{"compound": "hydrogenated amorphous silicon nitride (SiN:H) with 20% H (modelled as Si44N62H26)", "system": "reaction Si-H + H2O → Si-OH + H2 of one molecule with one Si-H bond, at one 1.48 Å bond picked as typical, with the attacked Si bonded to H at 1.48, N at 1.73, N at 1.74 and N at 1.81 Å, and the leaving H to 1 Si, in the product", "method": "r²SCAN+rVV10", "remark": "the glass is a bond-switching model", "Bader charge of the attacked Si [e]": 3.11, "Bader charge of the molecule's O [e]": -1.45}
{"compound": "methylated silica glass (SiCOH) with three Si atoms for every two methyl groups (simulation cell Si27C18O45H54)", "system": "reaction Si-O + H2S → Si-SH + H-O of one molecule with one Si-O bond, product, one typical site with d(Si–O) = 1.63 Å and ∠Si–O–Si = 148° before reaction, attacked Si bound to 3 O + 1 C, leaving O to 2 Si", "method": "r²SCAN+rVV10", "remark": "the glass is a bond-switching model", "Bader charge of the attacked Si [e]": 3.02, "Bader charge of the leaving O [e]": -1.49, "Bader charge of the molecule's S [e]": -0.69, "Bader charge of the transferred H [e]": 0.67}
{"compound": "amorphous SiCN:H dielectric whose H atomic fraction is 39% (represented by Si36N22C28H54)", "system": "reaction Si-N + NH3 → Si-NH2 + H-N of one molecule with one Si-N bond, at one 1.77 Å bond picked as typical, with the attacked Si bonded to 1 N and 3 C, and the leaving N to 3 Si at angles of 113° and 119° to the bond, before the molecule comes", "method": "r²SCAN+rVV10", "remark": "the glass is a bond-switching model", "Bader charge of the attacked Si [e]": 2.87, "Bader charge of the leaving N [e]": -2.33}
{"compound": "hydrogenated amorphous silicon (a-Si:H) containing 10% hydrogen (H12Si108 supercell)", "system": "reaction Si-Si + NH3 → Si-NH2 + H-Si of one molecule with one Si-Si bond, at one 2.36 Å bond picked as typical, with the attacked Si bonded to 4 Si, and the leaving Si to 4 Si at angles of 88°, 102° and 111° to the bond, in the product", "method": "r²SCAN+rVV10", "remark": "a learned potential made the glass; other bonds change too; the search may have missed a lower form", "Bader charge of the attacked Si [e]": 0.77, "Bader charge of the leaving Si [e]": 0.40, "Bader charge of the molecule's N [e]": -1.68, "Bader charge of the transferred H [e]": -0.63}
{"compound": "low-density non-crystalline SiO2", "system": "reaction Si-O + HF → Si-F + H-O of one molecule with one Si-O bond, post-reaction structure for a 1.62 Å scissile bond chosen as representative, where the attacked silicon had 4 O ligands and the leaving oxygen bound 2 Si at 125° to the bond", "method": "r²SCAN+rVV10", "remark": "the glass is a bond-switching model; the attacked bond doesn't fully break", "Bader charge of the attacked Si [e]": 3.28, "Bader charge of the leaving O [e]": -1.56, "Bader charge of the molecule's F [e]": -0.86, "Bader charge of the transferred H [e]": 0.70}
{"compound": "amorphous SiBCN with 8% H (modelled as Si28B24N54C8H10)", "system": "reaction Si-C + H2O → Si-OH + H-C of one molecule with one Si-C bond, at one 1.82 Å bond picked for a low transition state, with the attacked Si bonded to 3 N and 1 C, and the leaving C to 1 B and 2 Si at angles of 106° and 133° to the bond, before the molecule comes", "method": "r²SCAN+rVV10", "remark": "the glass is a bond-switching model", "Bader charge of the attacked Si [e]": 3.04, "Bader charge of the leaving C [e]": -2.58}
{"compound": "carbon-bridged OSG (SiCOH) with bridging CH2:O = 1:3 (model Si32C16O48H32)", "system": "reaction Si-C + HF → Si-F + H-C of one molecule with one Si-C bond, initial state with the molecule next to the bond, one site chosen for a low-lying TS, bond length 1.85 Å, attacked Si neighbors: 2 O + 2 C, leaving C neighbors: 2 H + 2 Si, angles to the bond: 107°, 108°, 120°", "method": "r²SCAN+rVV10", "remark": "the glass is a bond-switching model", "Bader charge of the attacked Si [e]": 3.04, "Bader charge of the leaving C [e]": -1.45, "Bader charge of the molecule's F [e]": -0.79, "Bader charge of the transferred H [e]": 0.75}
{"compound": "amorphous SiOCN with 11% H (modelled as Si40O40N18C10H14)", "system": "reaction Si-C + HF → Si-F + H-C of one molecule with one Si-C bond, at one 1.86 Å bond picked as typical, with the attacked Si bonded to 2 O, 1 N and 1 C, and the leaving C to 2 H and 2 Si at angles of 109°, 110° and 112° to the bond, at the transition state", "method": "r²SCAN+rVV10", "remark": "the glass is a bond-switching model", "Bader charge of the attacked Si [e]": 3.16, "Bader charge of the leaving C [e]": -1.40, "Bader charge of the molecule's F [e]": -0.79, "Bader charge of the transferred H [e]": 0.49}
{"compound": "amorphous silicon oxycarbide with 9% C and no H (modelled as Si42C10O64)", "system": "reaction Si-O + H2 → Si-H + H-O of one molecule with one Si-O bond, at one 1.67 Å bond picked for a low transition state, with the attacked Si bonded to 4 O, and the leaving O to 2 Si at an angle of 158° to the bond, at the transition state", "method": "r²SCAN+rVV10", "remark": "the glass is a bond-switching model", "Bader charge of the attacked Si [e]": 3.21, "Bader charge of the leaving O [e]": -1.52, "Bader charge of the molecule's attacking H [e]": -0.43, "Bader charge of the transferred H [e]": 0.38}
{"compound": "fluorosilicate glass (SiOF) with 7% F (modelled as Si36F8O68)", "system": "reaction Si-F + HF → Si-F + HF of one molecule with one Si-F bond, at one 1.59 Å bond picked as typical, with the attacked Si bonded to 1 F and 3 O, and the leaving F to 1 Si, in the product", "method": "r²SCAN+rVV10", "remark": "the glass is a bond-switching model", "Bader charge of the attacked Si [e]": 3.28, "Bader charge of the molecule's F [e]": -0.85}
{"compound": "amorphous SiO2 with one OH group to six Si (modelled as Si36O75H6)", "system": "reaction Si-OH + H2O → Si-OH + H2O of one molecule with one Si-OH bond, at one 1.61 Å bond picked as typical, with the attacked Si bonded to 4 O, and the leaving O to 1 H and 1 Si at an angle of 127° to the bond, at the transition state", "method": "r²SCAN+rVV10", "remark": "the glass is a bond-switching model", "Bader charge of the attacked Si [e]": 3.27, "Bader charge of the leaving O [e]": -1.41, "Bader charge of the molecule's O [e]": -1.38, "Bader charge of the transferred H [e]": 0.66}
{"compound": "hydrogenated amorphous silicon-carbon alloy (a-SiC:H) with 42 at.% H (model composition Si40C44H60)", "system": "reaction Si-H + HCl → Si-Cl + H2 of one molecule with one Si-H bond, at one 1.49 Å bond picked for a low transition state and for a low product, with the attacked Si bonded to 1 H and 3 C, and the leaving H to 1 Si, at the transition state", "method": "r²SCAN+rVV10", "remark": "the glass is a bond-switching model", "Bader charge of the attacked Si [e]": 2.72, "Bader charge of the leaving H [e]": -0.34, "Bader charge of the molecule's Cl [e]": -0.67, "Bader charge of the transferred H [e]": 0.21}
{"compound": "Y2Si2O7 in non-crystalline form", "system": "reaction Si-O + H2O → Si-OH + H-O of one molecule with one Si-O bond, at one 1.64 Å bond picked as typical, with the attacked Si bonded to 4 O, and the leaving O to 1 Si and 2 Y at angles of 97° and 124° to the bond, in the product", "method": "r²SCAN+rVV10", "remark": "a learned potential made the glass; other bonds change too", "Bader charge of the attacked Si [e]": 3.22, "Bader charge of the leaving O [e]": -1.38, "Bader charge of the molecule's O [e]": -1.47, "Bader charge of the transferred H [e]": 0.64}
{"compound": "amorphous SiOₓ with x = 1.5 (modelled as Si44O66)", "system": "reaction Si-Si + HF → Si-F + H-Si of one molecule with one Si-Si bond, at one 2.33 Å bond picked for a low transition state, with the attacked Si bonded to 2 O and 2 Si, and the leaving Si to 2 O and 2 Si at angles of 101°, 111° and 122° to the bond, in the product", "method": "r²SCAN+rVV10", "remark": "the glass is a bond-switching model", "Bader charge of the attacked Si [e]": 2.21, "Bader charge of the leaving Si [e]": 2.36, "Bader charge of the molecule's F [e]": -0.88, "Bader charge of the transferred H [e]": -0.66}
{"compound": "Si2N2O in non-crystalline form", "system": "reaction Si-O + HF → Si-F + H-O of one molecule with one Si-O bond, at one 1.68 Å bond picked for a low product, with the attacked Si bonded to 3 O and 1 N, and the leaving O to 2 Si at an angle of 89° to the bond, in the product", "method": "r²SCAN+rVV10", "remark": "a learned potential made the glass; other bonds change too; the molecule splits at another bond first", "Bader charge of the attacked Si [e]": 3.22, "Bader charge of the leaving O [e]": -1.51, "Bader charge of the molecule's F [e]": -0.87, "Bader charge of the transferred H [e]": 0.67}
{"compound": "organosilicate glass (SiCOH) with one methyl group to three Si (modelled as Si30C10O55H30)", "system": "reaction Si-CH3 + HF → Si-F + CH4 of one molecule with one Si-CH3 bond, at one 1.83 Å bond picked as typical, with the attacked Si bonded to 3 O and 1 C, and the leaving C to 3 H and 1 Si at angles of 110°, 111° and 112° to the bond, with the molecule beside it, before it reacts", "method": "r²SCAN+rVV10", "remark": "the glass is a bond-switching model", "Bader charge of the attacked Si [e]": 3.15, "Bader charge of the leaving C [e]": -0.76, "Bader charge of the molecule's F [e]": -0.79, "Bader charge of the transferred H [e]": 0.75}
{"compound": "HfSiO4 in non-crystalline form", "system": "reaction Si-O + H2 → Si-H + H-O of one molecule with one Si-O bond, at one typical 1.61 Å bond of the attacked SiO4 unit, leaving O shared by 2 Si with a bond angle of 136°, transition-state values", "method": "r²SCAN+rVV10", "remark": "a learned potential made the glass; the highest of 2 saddles; the attacked bond doesn't fully break; a higher saddle may lie on the way", "Bader charge of the attacked Si [e]": 3.16, "Bader charge of the leaving O [e]": -1.53, "Bader charge of the molecule's attacking H [e]": -0.61, "Bader charge of the transferred H [e]": 0.58}
{"compound": "amorphous CaMgSi2O6", "system": "reaction Si-O + H2O → Si-OH + H-O of one molecule with one Si-O bond, at one 1.61 Å bond picked for a low transition state, with the attacked Si bonded to 4 O, and the leaving O to 1 Si and 3 Ca at angles of 94°, 105° and 136° to the bond, at the transition state", "method": "r²SCAN+rVV10", "remark": "a learned potential made the glass; other bonds change too; the highest of 2 saddles; the attacked bond doesn't fully break", "Bader charge of the attacked Si [e]": 3.19, "Bader charge of the leaving O [e]": -1.50, "Bader charge of the molecule's O [e]": -1.39, "Bader charge of the transferred H [e]": 0.67}
{"compound": "Hf2Si2O5N2 in non-crystalline form", "system": "reaction Si-O + HF → Si-F + H-O of one molecule with one Si-O bond, at one 1.64 Å bond picked for a low transition state and for a low product, with the attacked Si bonded to 3 O and 1 N, and the leaving O to 1 Si and 2 Hf at angles of 90° and 138° to the bond, before the molecule comes", "method": "r²SCAN+rVV10", "remark": "a learned potential made the glass", "Bader charge of the attacked Si [e]": 3.18, "Bader charge of the leaving O [e]": -1.52}
{"compound": "Si22C22O33H66 model of organosilicate glass (SiCOH) with a methyl-to-silicon ratio of 1", "system": "reaction Si-CH3 + NH3 → Si-NH2 + CH4 of one molecule with one Si-CH3 bond, one representative bond, no molecule present yet, d(Si–C) = 1.83 Å, attacked Si bound to 3 O + 1 C, leaving C to 3 H + 1 Si, angles to the bond at C = 110°, 111°, 111°", "method": "r²SCAN+rVV10", "remark": "the glass is a bond-switching model", "Bader charge of the attacked Si [e]": 3.15, "Bader charge of the leaving C [e]": -0.80}
{"compound": "Si4O5N2 in non-crystalline form", "system": "reaction Si-O + HF → Si-F + H-O of one molecule with one Si-O bond, initial state with the molecule next to one representative site: d(Si–O) = 1.62 Å, ∠Si–O–Si = 131°, attacked Si neighbors 4 O, leaving O neighbors 2 Si", "method": "r²SCAN+rVV10", "remark": "a learned potential made the glass", "Bader charge of the attacked Si [e]": 3.27, "Bader charge of the leaving O [e]": -1.63, "Bader charge of the molecule's F [e]": -0.78, "Bader charge of the transferred H [e]": 0.75}
{"compound": "Si-rich a-SiN:H with 13 at.% H (Si52N56H16 model)", "system": "reaction Si-Si + H2O → Si-OH + H-Si of one molecule with one Si-Si bond, at one 2.5 Å bond picked as typical, with the attacked Si bonded to 3 N and 1 Si, and the leaving Si to 3 N and 1 Si at angles of 81°, 109° and 133° to the bond, with the molecule beside it, before it reacts", "method": "r²SCAN+rVV10", "remark": "the glass is a bond-switching model", "Bader charge of the attacked Si [e]": 2.16, "Bader charge of the leaving Si [e]": 2.36, "Bader charge of the molecule's O [e]": -1.28, "Bader charge of the transferred H [e]": 0.63}
{"compound": "phosphosilicate glass (PSG) with P:Si = 1:8 (Si32P4O74 model)", "system": "reaction Si-O + HCl → Si-Cl + H-O of one molecule with one Si-O bond, at one typical 1.63 Å bond of the attacked SiO4 unit, leaving O shared by 2 Si with a bond angle of 156°, transition-state values", "method": "r²SCAN+rVV10", "remark": "the glass is a bond-switching model; the highest of 3 saddles; a higher saddle may lie on the way", "Bader charge of the attacked Si [e]": 3.13, "Bader charge of the leaving O [e]": -1.46, "Bader charge of the molecule's Cl [e]": -0.73, "Bader charge of the transferred H [e]": 0.66}